Simulation summary

[DFT-PBE] tetragonal barium strontium hafnium oxide BaSrHf₂O₆ (space group I4̄2m): a = 5.854 Å, lattice constant c = 8.377 Å, crystal density = 7.842 g/cm³, mean nearest-neighbor separation = 2.222 Å
[DFT (LDA)] cubic magnesium oxide MgO (space group Fm3̄m), -2.4% uniaxial strain along [111]: a = 4.141 Å, crystal density = 3.772 g/cm³, mean nearest-neighbor separation = 2.070 Å, shortest Mg nearest-neighbour distance = 2.070 Å, longest Mg–neighbour distance in the first coordination sphere = 2.070 Å, average transverse strain = 0.433 %; vs lab value: unstrained MgO (face-centred cubic, Fm-3m): a = 4.203 Å; unstrained MgO (periclase, Fm-3m): density = 3.58 g/cm³ (298 K)
[DFT-PBEsol] tetragonal intermetallic Mn₂PdZn (space group P4/mmm): a = 3.085 Å, lattice constant c = 5.757 Å, crystal density = 8.538 g/cm³, mean nearest-neighbor separation = 2.602 Å
[DFT-PBEsol] orthorhombic cadmium zinc oxide CdZn₂O₃ (space group Imm2), +3% biaxial strain in the (001) plane: a = 3.411 Å, b-axis length = 10.35 Å, lattice constant c = 4.500 Å, crystal density = 6.088 g/cm³, mean nearest-neighbor separation = 2.014 Å, shortest Zn nearest-neighbour distance = 1.976 Å
[DFT-PBE] orthorhombic zirconium titanium silicide ZrTiSi₂ (space group Pmn2₁), +1.6% biaxial strain in the (010) plane: a = 3.787 Å, b-axis length = 6.685 Å, lattice constant c = 5.267 Å, crystal density = 4.864 g/cm³, mean nearest-neighbor separation = 2.571 Å, shortest Zr nearest-neighbour distance = 2.738 Å
[DFT-PBEsol] cubic potassium copper gallium fluoride K₂CuGaF₆ (space group Fm3̄m), at 3 GPa: a = 8.063 Å, crystal density = 4.125 g/cm³, mean distance d_avg of the 2 nearest atoms from the F site = 2.016 Å
[DFT-PBE] In3Al2As2Sb3 (space group Imm2): a = 4.436 Å, b-axis length = 4.457 Å, lattice constant c = 31.44 Å, crystal density = 4.881 g/cm³, mean nearest-neighbor separation = 2.685 Å
[DFT-PBE] monoclinic SiGe₃O₈ (space group C2): a = 7.197 Å, b-axis length = 7.189 Å, lattice constant c = 7.201 Å, crystal density = 3.333 g/cm³, mean nearest-neighbor separation = 1.710 Å, ∠(a, c) of the conventional cell = 90.10 °
[rev-vdW-DF2] monoclinic Sn₂Ge₂SSe₃ (space group Pm): a = 4.367 Å, b-axis length = 4.015 Å, lattice constant c = 11.37 Å, crystal density = 5.428 g/cm³, mean nearest-neighbor separation = 2.606 Å, ∠(a, c) of the conventional cell = 90.98 °
[PBE+U] monoclinic iron nickel oxide Fe₂NiO₃ (space group C2/m): a = 5.205 Å, b-axis length = 9.413 Å, lattice constant c = 3.107 Å, ∠(a, c) of the conventional cell = 126.4 °
[DFT-PBEsol] orthorhombic intermetallic Hf₂Au₃Ga₃ (space group Amm2), -1.6% uniaxial strain along [001]: a = 4.646 Å, b-axis length = 5.994 Å, lattice constant c = 9.826 Å, crystal density = 14.04 g/cm³, mean nearest-neighbor separation = 2.812 Å, shortest Ga nearest-neighbour distance = 2.805 Å
[DFT-r2SCAN] monoclinic zirconium tin oxide ZrSnO₄ (space group C2), +1.5% biaxial strain in the (001) plane: a = 10.67 Å, b-axis length = 5.816 Å, lattice constant c = 9.846 Å, crystal density = 2.982 g/cm³, mean nearest-neighbor separation = 1.945 Å, shortest Zr nearest-neighbour distance = 1.953 Å